crystal & space group & method & mean atomic volume [Å^3/atom] \\
\hline
CaCuAl & P$\bar{6}$2m & DFT-LDA & 18.6 \\